DFT results

With r2SCAN+D4, we obtain for In2Ga3P5 (space group Imm2) (-0.8% biaxial strain in the (100) plane) an effective mass of electrons of 0.39 m₀. Calculations on Ni4Cu3 (space group I4/mmm, tetragonal) with DFT-r2SCAN yield a computed VBM–CBM gap of 0.00 eV. Calculations on C8H4N2Se2 (space group P21/c, monoclinic) with DFT (LDA) (remark: doubtful) yield an effective mass of electrons of 4.17 m₀. With DFT-HSE06, we obtain for CrSi2 (space group Fddd) (+1.12% shear strain between [010] and [100]) a strong optical absorption onset E_onset at 10 μm⁻¹ of 1.431 eV, an optical reflectance for 589 nm light of 41.69 %, a real part of the complex refractive index at 589 nm of 4.462, a k at 589 nm of 0.879, a real part of the complex refractive index at 193 nm of 3.258 and a k at 193 nm of 3.528. Experimentally, CrSi2 (P6222) has a refractive index of 2.702 (at 590.4 nm, polycrystalline film). With HISS, we obtain for RhCo2Ni2Al5 (space group P4/mmm, tetragonal) a lowest zone-center optical phonon frequency (negative if imaginary) of 98.73 cm^-1. Calculations on Hf2TiSe6 (space group C2/m, monoclinic) (ε_[010] = +0.5%, uniaxial) with rev-vdW-DF2 yield a V/N of 23.8 Å³/atom. Calculations on ZrTiO4 (space group P-421m) (+1% uniaxial strain along [001]) with r2SCAN+rVV10 (remark: doubtful) yield an effective mass of electrons of 4.74 m₀. With HSE06+BSE, we obtain for hexachlorobenzene (space group P21/c, monoclinic) a binding energy of the first direct exciton of 1.323 eV and a 589 nm refractive index with excitonic contributions included of 1.959. Calculations on W2CrSe4Te2 (space group P3m1, trigonal) (under biaxial strain of -0.75% in the (0001) plane) with mTASK yield a computed minimum direct energy gap of 0.801 eV. With DFT-r2SCAN, we obtain for UMn4Al8 (space group I4/mmm, tetragonal) an electronic DOS in a window of about ±0.4 eV centered on the Fermi energy of 0.614 states/eV per atom, a spin polarisation of the electronic states near the Fermi level of -12.66 % and a largest atomic spin magnetic moment of 2.746 μB. With DFT-PBEsol, we obtain for PtCuAsO (space group P4/nmm, tetragonal) a formation energy of -0.33 eV atom⁻¹. With DFT-r2SCAN, we obtain for Hg4Zn4Se7Te (space group P3m1, trigonal) a formation energy of -0.48 eV atom⁻¹.